Within r2SCAN meta-GGA, titanium interstitial migration in m-hafnium(IV) oxide (path: the lowest for long-range travel along one line, charge +4) (remark: a rival form or path lies close; not checked against measurements) is found to have a migration barrier at a hydrostatic volume change of -1.5% of 2.608 eV, a migration barrier at a hydrostatic volume change of +1.5% of 2.268 eV, a migration barrier at -1% strain under uniaxial stress along [100] of 2.513 eV and a migration barrier at +1% strain under uniaxial stress along [100] of 2.351 eV. The fluorine–carbon complex (Fᵢ–Cᵢ) in diamond cubic elemental silicon [No. 227] (charge 0, spin 1/2, about Cs symmetry, nucleus: Si with 4 Si at 2.34 to 2.36 Å, 3.32 Å from the atom with the most spin, mean of 2 alike) was studied in HSE06 hybrid DFT (remark: sensitive to the k-mesh), where its net spin on the atom (in its Voronoi cell) equals 0.031 electrons, its net s spin on the atom (in its PAW sphere) equals 0.003 electrons, its net p spin on the atom (in its PAW sphere) equals 0.012 electrons and its net d spin on the atom (in its PAW sphere) equals 0.001 electrons. Within HSE06 hybrid DFT, HfO₂ in the polar orthorhombic Pca2_1 structure doped with Si at 3.12% of cation sites and containing uncompensated O vacancies at 1.56% of O sites (stress-free, one Hf₃₁SiO₆₃ SQS, monodomain, 1 = long axis, 3 = polarization direction with fluorite as the nonpolar reference) (remark: not checked against measurements) is found to have a piezoelectric constant e33 of -1.39 C/m², a piezoelectric constant e31 of -1.75 C/m², a piezoelectric constant e32 of -1.12 C/m², a piezoelectric constant e15 of -0.35 C/m² and a piezoelectric constant e24 of 0.85 C/m². Within rev-vdW-DF2, atomic Nb adlayer on Si-terminated NbSi₂(10-12) (1.53 nm² of surface per periodic cell) (remark: the surface itself rearranges; lies above a mixture of thinner and denser layers in rev-vdW-DF2) is found to have a work function (2.6 per nm²) of 4.21 eV and a mean Bader charge per adsorbate (2.6 per nm²) of 0.62 e. An O atom (bonded to 2 In and 2 Zn at 1.88 to 2.22 Å) in amorphous indium gallium zinc oxide with an atomic ratio of In:Ga:Zn = 5:1:6 (pristine, quenched model 4) was studied in r2SCAN meta-GGA (remark: such values missed their lab check; a learned potential made the glass), where its quadrupole coupling C_Q of ¹⁷O equals -2.02 MHz and its field-gradient asymmetry η equals 0.53. An In atom (bonded to 5 O and 1 H; to 6 O without the defect; 2.32 Å from the defect) at an O vacancy holding one H (charge +1; as H on metal; the missing O was bonded to 4 In; nearest metals In at 1.9 Å, In at 2.2 Å, In at 2.3 Å, In at 2.5 Å and In at 3.7 Å) in a-In₂O₃ was studied in r2SCAN meta-GGA (remark: not checked against measurements; a learned potential made the glass; without the cell's charged background, about 0.2 eV higher per unit of positive charge; with the core hole its sign may differ), where its initial-state In 1s binding-energy shift (relative to its element's mean in the defect-free film) equals 0.20 eV and its initial-state In 1s binding-energy shift (relative to the same atom without the defect) equals 0.46 eV. the gas-phase dissociative electron attachment e⁻ + AlMe2(SH) → AlMe2⁻ + SH was studied in r2SCAN-D4//ωB97X-D3(BJ) (remark: not checked against measurements), where its thermochemical threshold energy at 0 K equals 3.36 eV. Within PBE0-D3(BJ)//ωB97X-D3(BJ), the product complex of the gas-phase ligand exchange Pt(acac)2 + Zn(C2H5)2 → Pt(C2H5)(acac) + Zn(C2H5)(acac) (singlet; acac: acetylacetonate) (remark: not checked against measurements) is found to have an enthalpy at 298 K relative to the separated reactants of -117.4 kJ/mol. Rh₄Pb₅ [No. 69] (r2SCAN-relaxed structure, a < b < c) was studied in HSE06 hybrid DFT, where its ballistic conductance per area (across the (111) plane) equals 0.245 ×10¹⁵ S/m². Within DFT (PBEsol), non-polar orthorhombic (Pbcn) HfO2 with Ce on 12.5% of the cation sites, with the dopants clustered on neighbouring sites (fully relaxed Hf₂₈Ce₄O₆₄ supercell) (remark: not checked against measurements) is found to have an energy relative to the polar Pca21 phase of 61.0 meV per formula unit. the gas-phase formation of Ir(SiH₃)(CO)₄ and SiH₄ from IrH(CO)₄ and Si₂H₆ by silylation was studied in ωB97M-V//ωB97X-D3(BJ) (remark: not checked against measurements), where its reaction enthalpy at 298 K equals -40.0 kJ/mol, its Gibbs energy of reaction at 100 °C and 1 bar equals -33.7 kJ/mol, its Gibbs energy of reaction at 200 °C and 1 bar equals -31.2 kJ/mol, its Gibbs energy of reaction at 300 °C and 1 bar equals -28.6 kJ/mol and its Gibbs energy of reaction at 400 °C and 1 bar equals -25.8 kJ/mol. Within HISS, an O vacancy with added 2 H near the interface of HfO2 on Si(001) (0.3 Å into the amorphous HfO2 from interface 1, the upper (001) face of Si against HfO2) (remark: one site in one model; a metastable level in HSE06; the passivant doesn't stay bonded at the defect; its depth differs with its charge; the same calculation in HSE06 missed its lab check) is found to have a transition level above valence band of Si (+4/+3) of 0.18 eV. A C atom (in C4H10Ga; bonded to 2 H, C and Ga, and to Ti of the surface) of reacted GaEt3 (split into C4H10Ga (on Si and Ti) and C2H5 (on Si and Ti)) on bare C54-TiSi2(001) (coverage 0.64 per nm²) was studied in r2SCAN+rVV10 (remark: the thin slab distorts; the surface is metastable, as it has a lower form; other products may be lower), where its shortest bond length C-H equals 1.09 Å, its longest bond length C-H equals 1.11 Å, its bond length C-C equals 1.53 Å, its bond length C-Ga equals 2.02 Å, its bond length C-Ti (to the surface) equals 2.74 Å and its height above the adsorbate-free surface's top heavy atom equals 2.6 Å. The band of the antisymmetric Si-H stretch of SiH2 bonded to two Si (one mode per cell) at the reacting site after the step Si2H6(g) → Si2H5* + H* (at the two atoms of one dimer (bare Si and bare Si)) on clean Si0.25Ge0.75(001)-2×1 (2.5 nm² cell) was studied in r2SCAN+rVV10 (remark: the product may have lower forms), where its mean length of the stretching bonds equals 1.489 Å and its Cartesian force constant between the bond's two atoms (along the bond) equals 16.4 eV/Å². Within CCSD(T)//PBE0-D3(BJ), the gas-phase reaction AlH2Cp → AlH + CpH (remark: the same calculation in ωB97M-V missed its lab check on main-group barriers; a bond opens before this saddle, over an unknown barrier) is found to have an activation enthalpy at 298 K (one step) of 209.4 kJ/mol. a 4-atom Bi cluster on the bare (001) surface of tetragonal, β-Mo₂N-type W₂N (lowest-energy 2D structure, lying flat) was studied in DFT (PBEsol) (remark: the surface is metastable, as it has a lower form), where its shortest Bi-Bi distance within the cluster equals 2.98 Å, its shortest distance to a surface N atom equals 2.83 Å, its net Bader charge on the cluster equals -0.43 e, its net Hirshfeld spin moment on the cluster equals 0.0 μB and its adhesion energy against the free cluster frozen in this shape (positive if bound) equals 12.98 eV. A free-standing 0.6 nm diameter [2-1-10] nanowire of WC [P-6m2] (8 atoms per repeat, as W4C4, 300 K, current along the wire) was studied in RPBE on rescaled r2SCAN geometries (remark: not checked against measurements), where its ballistic conductance (Fermi level shifted by -0.2 eV) equals 3.44 G₀, its ballistic conductance (Fermi level shifted by -0.1 eV) equals 5.14 G₀, its ballistic conductance (Fermi level shifted by +0.1 eV) equals 2.95 G₀ and its ballistic conductance (Fermi level shifted by +0.2 eV) equals 3.41 G₀. An unsupported Ø 0.45 nm nanowire with [100] axial orientation, made of PtSi (platinum monosilicide) [No. 62] (6 atoms per unit cell, composition Pt₃Si₃) was studied in RPBE on rescaled r2SCAN geometries (remark: partly reconstructed from the ideal cut), where its calculated band gap equals 0.39 eV. In experiments on undoped PtSi (B31, Pnma), the band gap is 0 eV (a metal, no gap). Al,Nb-codoped polar orthorhombic HfO₂ (Pca2₁) with 3.12% Al and 3.12% Nb on the cation sites (zero stress, one Hf₃₀AlNbO₆₄ special quasirandom structure (SQS)) was studied in DFT (PBEsol) (remark: not checked against measurements), where its Hill bulk modulus equals 211 GPa and its Hill shear modulus equals 109 GPa. Within r2SCAN meta-GGA, an O atom (bonded to 2 In and 1 Ga; 3.34 Å from the defect) at an O vacancy (charge 0; the missing O was bonded to 2 In and 1 Ga; nearest metals In at 1.6 Å, In at 1.8 Å, In at 2.7 Å, Ga at 2.8 Å and Ga at 3.4 Å) in amorphous In-Ga-Zn oxide (In:Ga:Zn = 2:1:1) (remark: not checked against measurements; a learned potential made the glass; with the core hole its sign may differ) is found to have an initial-state O 1s binding-energy shift (relative to its element's mean in the defect-free film) of 0.01 eV and an initial-state O 1s binding-energy shift (relative to the same atom without the defect) of 0.28 eV. CO₂ adsorbed on clean cubic TaN(100) (distorted) (non-dissociative adsorption, θ = 0.65 nm⁻²) was studied in rev-vdW-DF2 (remark: the thin slab distorts; the surface is metastable, as it has a lower form; a bond of the surface opens), where its shortest bond from adsorbate O to surface Ta equals 1.99 Å. Within LAK on r2SCAN geometries, an H atom (neighbours In at 2.03 Å (which has 5 O); nearest O at 2.65 and 2.72 Å; H at 0.930 Å) at an O vacancy holding two H (charge +1; as H2; the missing O was bonded to 2 In, 1 Ga and 1 Zn; nearest metals Zn at 2.3 Å, In at 2.3 Å, In at 2.5 Å, Ga at 2.5 Å and In at 3.3 Å) in amorphous indium gallium zinc oxide with an atomic ratio of In:Ga:Zn = 1:2:1 (remark: not checked against measurements; a learned potential made the glass; this form is never the stable one in HSE06) is found to have an isotropic ¹H hyperfine coupling of 238 MHz, a principal ¹H hyperfine value (smallest in size) of 224 MHz, a principal ¹H hyperfine value (middle in size) of 228 MHz and a principal ¹H hyperfine value (largest in size) of 262 MHz. Re on Al's site in Al6Re [Cmcm] (site of multiplicity 8 and symmetry m..) was studied in RPBE + dilute-defect thermodynamics with r2SCAN vibrations (remark: not checked against measurements), where its log10 of the equilibrium concentration per lattice site at 400 °C (stoichiometric crystal) equals -12.2, its log10 of the equilibrium concentration per lattice site at 400 °C (0.2 at.% excess Al) equals -19.2 and its log10 of the equilibrium concentration per lattice site at 400 °C (0.2 at.% excess Re) equals -2.7. Within r2SCAN meta-GGA, antipolar orthorhombic Pbca HfO₂ with a calcium cation fraction of 3.12% and a compensating oxygen-vacancy concentration of 1.56% of O sites (-2% biaxial strain relative to the polar phase's (111) plane, lowest-energy orientation for this phase, one Hf₃₁CaO₆₃ SQS cell) (remark: not checked against measurements) is found to have an energy relative to the polar Pca21 film of -21.8 meV per formula unit. gaseous iPrCp (name: isopropylcyclopentadienyl radical) was studied in ωB97M-V without VV10//ωB97X-D3(BJ), where its dipole moment equals 0.71 D. the reactant complex of the gas-phase reaction MoH2Cp2 + HOSiH2OSiH2OH → MoH(OSiH2OSiH2OH)Cp2 + H2 (singlet; second reactant: a molecular model of a pair of neighbouring silanols; surface modeled: silica) was studied in ωB97X-D3(BJ), where its H-H distance (bond that the reaction forms) equals 1.89 Å and its H-H Mayer bond order (bond that the reaction forms) equals 0.00. Within PBEsol ΔSCF on r2SCAN+rVV10 geometries, a surface Co atom (bonded to 9 Co, and to B of the adsorbate; level with the adsorbate-free surface's top heavy atom; one of 3 alike) beside reacted BCl3 (split into BCl (on Co) and 2 × Cl (on Co)) on pristine Co(0001) (1.19 nm⁻² coverage) (remark: its lab check passed, but had no case like this; other products may be lower; about the mean of a spin-split line) is found to have a core-level Co 2p3/2 binding-energy shift (relative to the substrate's own line) of -0.13 eV. fragmentation of a free VI molecule into atomic vanadium and the I⁻ anion upon electron capture was studied in ωB97M-V//ωB97X-D3(BJ) (remark: not checked against measurements; a ground state's spin is unsure), where its thermochemical threshold energy at 0 K equals -0.03 eV. Chlorine interstitial migration in RhAl (rhodium aluminide) [No. 221] (in 1 bar HCl + 1 bar H₂, dilute limit assumed, compound phases excluded) was studied in RPBE + harmonic transition-state theory on rescaled r2SCAN geometries and vibrations (remark: not checked against measurements; the small cell strains the interstitial, raising its energy; the small cell strains the saddle, raising its energy), where its log10 of the permeability in atoms/(m s) (100 °C) equals -92.3, its log10 of the permeability in atoms/(m s) (400 °C) equals -43.4 and its log10 of the permeability in atoms/(m s) (800 °C) equals -20.7. Within r2SCAN meta-GGA, an In atom (bonded to 5 O and 1 H; to 5 O without the defect; 1.97 Å from the defect) at interstitial H (charge -1; as H on metal; nearest metals In at 1.9 Å, In at 2.0 Å, Zn at 3.3 Å, Zn at 3.3 Å and Ga at 3.3 Å) in amorphous InGaZnO4 (remark: not checked against measurements; a learned potential made the glass; usually not the lowest form at this charge; without the cell's charged background, about 0.2 eV higher per unit of positive charge; with the core hole its sign may differ) is found to have an initial-state In 1s binding-energy shift (relative to its element's mean in the defect-free film) of -0.05 eV and an initial-state In 1s binding-energy shift (relative to the same atom without the defect) of 0.13 eV. Within r2SCAN+rVV10//rev-vdW-DF2, the reaction Al(C2H5)3* + IrCl(CO)3* → Al(C2H5)3Cl* + Ir(CO)3* on Al/Ir-terminated IrAl(110) (remark: this method puts whole depositions too far uphill; a bond is so stretched that an adsorbate may be little more than its pieces) is found to have a reaction energy (each species adsorbed separately) of -0.45 eV. Within ωB97M-V/C-PCM//B3LYP-D4 with no outer waters, the ligand substitution reaction [Fe(H₂O)₆]³⁺ + C₂H₃N₃ → [Fe(C₂H₃N₃)(H₂O)₅]³⁺ + H₂O in water (ligand, in any protonation state: 1,2,3-triazole) (remark: the same calculation in ωB97M-V/SMD missed its lab check) is found to have a log10 of the binding constant at 25 °C of 4.0.